Relaxed structures from a DFT study of an O vacancy holding one H in amorphous In-W-Zn oxide (In:W:Zn = 3:1:2)

They can include metastable forms and reference structures, such as a clean host or a free molecule. Learned potentials proposed many of the starting structures, and made any amorphous part.

A periodic cell (HIn30O94W10Zn20, charge +1), relaxed in HSE06:
155
Lattice="12.6361 0 0 0 12.6361 0 0 0 12.6361" pbc="T T T"
Zn 11.722 0.869 0.138
O 2.987 7.042 0.136
O 1.112 11.469 0.078
O 0.797 8.895 0.218
O 4.24 11.83 0.227
O 9.688 5.452 0.307
O 10.958 11.683 0.438
O 10.007 1.709 0.506
W 12.393 10.368 0.453
In 5.007 6.73 0.561
In 2.538 0.258 0.701
O 4.507 4.528 0.87
Zn 11.754 5.328 1.006
O 5.95 8.797 1.026
In 8.853 12.254 0.981
O 0.661 1.317 1.111
O 11.162 8.968 1.128
O 6.963 5.923 1.189
In 9.154 8.96 1.338
O 1.334 5.17 1.37
O 3.229 2.213 1.502
O 6.619 12.01 1.567
O 6.119 2.534 1.657
O 3.228 9.645 1.897
In 5.052 10.643 1.937
In 1.172 3.183 1.954
Zn 7.2 4.2 2.111
Zn 2.379 6.742 2.132
W 4.52 3.324 2.178
O 11.764 3.649 2.243
O 12.633 10.73 2.357
O 9.126 10.713 2.543
In 10.085 2.392 2.557
O 11.217 6.29 2.648
O 8.687 0.892 2.663
O 4.418 6.871 2.66
Zn 12.072 8.006 2.681
Zn 0.451 0.398 2.811
O 2.218 12.221 2.758
In 6.428 7.828 2.928
O 8.489 7.803 2.866
O 8.857 4.135 2.957
In 6.731 0.817 3.132
Zn 9.29 6.118 3.219
O 1.298 7.859 3.33
O 11.32 0.485 3.535
O 3.339 4.06 3.507
O 5.752 4.239 3.525
In 1.904 10.052 3.55
O 4.871 1.661 3.638
O 6.287 9.819 3.619
In 10.88 11.089 3.594
O 1.435 1.992 3.802
O 4.485 11.518 3.95
In 11.552 4.748 4.132
O 11.229 9.09 4.171
In 3.155 0.644 4.253
Zn 8.136 10.499 4.264
In 4.627 5.862 4.521
O 0.866 5.029 4.606
O 10.567 2.905 4.674
O 6.395 6.915 4.774
O 6.991 12.054 4.799
H 0.306 12.197 4.937
O 7.438 2.233 5.103
Zn 8.78 3.733 5.089
O 9.811 5.513 5.061
Zn 1.258 6.882 5.09
In 1.988 3.433 5.194
In 5.503 2.908 5.298
W 5.434 10.574 5.271
O 4.219 9.296 5.506
O 9.735 10.618 5.452
In 11.292 1.253 5.585
O 12.381 12.057 5.707
O 3.579 2.22 5.901
O 3.108 6.583 5.868
W 10.833 8.803 5.984
O 12.199 7.663 6.065
O 6.899 9.654 6.114
Zn 7.319 7.675 6.215
O 5.271 4.695 6.314
O 2.671 0.011 6.424
In 7.596 0.574 6.406
O 9.344 7.896 6.385
O 0.327 2.361 6.455
O 4.996 11.735 6.567
In 1.282 10.986 6.72
O 9.687 0.813 6.877
O 11.88 4.804 6.895
Zn 10.028 5.593 6.989
O 5.696 1.416 7.178
O 8.632 4.093 7.212
In 3.551 8.238 7.19
O 1.914 4.259 7.394
O 11.182 9.861 7.389
Zn 9.786 11.426 7.424
W 4.032 0.712 7.48
Zn 6.932 4.853 7.724
W 0.179 3.626 7.771
In 3.804 5 7.754
O 2.043 9.433 7.811
O 7.746 11.732 7.921
O 7.063 6.863 8.03
Zn 7.022 9.912 8.136
Zn 9.408 2.55 8.177
O 5.196 9.186 8.389
O 11.374 2.645 8.522
O 3.39 2.118 8.573
O 0.513 11.527 8.64
O 10.459 6.445 8.706
O 3.727 6.806 8.676
O 4.04 12.286 8.886
O 5.484 4.607 9.021
Zn 8.699 7.246 9.14
O 1.071 2.713 9.438
O 12.387 4.774 9.523
O 0.377 7.67 9.512
O 9.915 11.603 9.536
O 8.35 1.842 9.61
In 5.535 7.231 9.561
In 0.942 9.753 9.62
O 8.126 9.075 9.681
Zn 11.798 12.193 9.773
In 4.471 10.442 9.921
In 7.954 12.459 9.895
W 11.745 6.633 10.119
W 2.881 2.539 10.37
O 8.368 5.845 10.482
W 12.017 3.034 10.565
In 9.925 9.832 10.676
O 2.651 9.981 10.732
O 6.29 11.26 10.687
O 11.841 1.204 10.801
O 10.357 3.588 10.844
O 10.619 7.837 10.815
O 4.625 2.384 10.925
O 2.707 4.234 10.925
In 5.723 4.108 10.996
O 11.967 10.319 11.045
O 5.081 8.691 11.07
O 2.273 1.282 11.395
O 5.915 6.142 11.391
In 8.77 2.392 11.611
In 6.908 9.367 11.716
O 12.383 6.074 11.756
O 7.785 0.521 11.931
O 0.198 3.448 12.038
O 7.471 3.94 12.102
Zn 1.76 5.538 12.14
W 8.156 5.891 12.248
O 8.215 7.728 12.39
O 8.677 10.328 12.351
Zn 5.962 12.52 12.354
In 2.849 9.139 12.575
